| Crystal | Space group | Functional | Result |
|---|---|---|---|
| rhombohedral CdNi4O8 | R-3m, No. 166 | r2SCAN+U shifted to the HSE06 gap | long-wavelength refractive index 2.54; optical permittivity ε_opt 6.45; refractive index n (λ = 589 nm) 2.88; long-wavelength refractive-index anisotropy 0.397; Δn(589 nm) 0.530; energy at which direct absorption first reaches 1 per micrometre 2.00 eV |
| rhombohedral SmTbN2 | R-3m, No. 166 | r2SCAN shifted to the HSE06 gap | long-wavelength refractive index 3.36; optical permittivity ε_opt 11.3; refractive index n (λ = 589 nm) 2.81; long-wavelength refractive-index anisotropy 0.011; Δn(589 nm) 0.006; energy at which direct absorption first reaches 1 per micrometre 1.01 eV |
| tetragonal EuCm(PO4)2 | I-4m2, No. 119 | r2SCAN shifted to the HSE06 gap | long-wavelength refractive index 1.80; optical permittivity ε_opt 3.24; refractive index n (λ = 589 nm) 1.86; long-wavelength refractive-index anisotropy 0.106; Δn(589 nm) 0.128; Abbe no. 9.5 |
| monoclinic Tl3IF2 | P21/m, No. 11 | r2SCAN+rVV10 shifted to the HSE06 gap | long-wavelength refractive index 2.26; optical permittivity ε_opt 5.13; refractive index n (λ = 589 nm) 2.40; long-wavelength refractive-index anisotropy 0.057; Δn(589 nm) 0.078; Abbe no. 12 |
| triclinic C12H12BIN8Pb | P-1, No. 2 | r2SCAN shifted to the HSE06 gap with spin–orbit coupling | long-wavelength refractive index 1.81; optical permittivity ε_opt 3.28; refractive index n (λ = 589 nm) 1.86; long-wavelength refractive-index anisotropy 0.084; Δn(589 nm) 0.109; Abbe no. 22 |
| monoclinic Rb3Ca2RhO6 | C2/m, No. 12 | r2SCAN shifted to the HSE06 gap | long-wavelength refractive index 2.27; optical permittivity ε_opt 5.15; long-wavelength refractive-index anisotropy 0.260; Δn(589 nm) 1.783; energy at which direct absorption first reaches 1 per micrometre 1.72 eV; calculated absorption onset relative to the band gap 0.07 eV |
| tetragonal AlTaVO6 | P42nm, No. 102 | r2SCAN+U shifted to the HSE06 gap | long-wavelength refractive index 2.21; optical permittivity ε_opt 4.90; refractive index n (λ = 589 nm) 2.29; long-wavelength refractive-index anisotropy 0.061; Δn(589 nm) 0.059; Abbe no. 20 |
| orthorhombic LiBaLuS3 | Cmcm, No. 63 | r2SCAN shifted to the HSE06 gap | long-wavelength refractive index 2.26; optical permittivity ε_opt 5.12; refractive index n (λ = 589 nm) 2.36; long-wavelength refractive-index anisotropy 0.048; Δn(589 nm) 0.061; Abbe no. 17 |
| monoclinic BiCdSe2Cl | C2/m, No. 12 | r2SCAN+rVV10 shifted to the HSE06 gap | long-wavelength refractive index 2.95; optical permittivity ε_opt 8.71; refractive index n (λ = 589 nm) 3.38; long-wavelength refractive-index anisotropy 0.418; Δn(589 nm) 0.655; energy at which direct absorption first reaches 1 per micrometre 2.51 eV |
| monoclinic Na3YIn2O6 | C2/m, No. 12 | r2SCAN shifted to the HSE06 gap | long-wavelength refractive index 1.84; optical permittivity ε_opt 3.39; refractive index n (λ = 589 nm) 1.88; long-wavelength refractive-index anisotropy 0.073; Δn(589 nm) 0.080; Abbe no. 32 |
| monoclinic MnSbTe2I | C2/m, No. 12 | r2SCAN+rVV10 shifted to the HSE06 gap | long-wavelength refractive index 3.51; optical permittivity ε_opt 12.3; refractive index n (λ = 589 nm) 4.79; long-wavelength refractive-index anisotropy 0.671; Δn(589 nm) 1.816; energy at which direct absorption first reaches 1 per micrometre 1.80 eV |
| monoclinic WP4O12 | C2/m, No. 12 | r2SCAN+U shifted to the HSE06 gap | long-wavelength refractive index 1.59; optical permittivity ε_opt 2.54; refractive index n (λ = 589 nm) 1.63; long-wavelength refractive-index anisotropy 0.089; Δn(589 nm) 0.131; energy at which direct absorption first reaches 1 per micrometre 3.06 eV |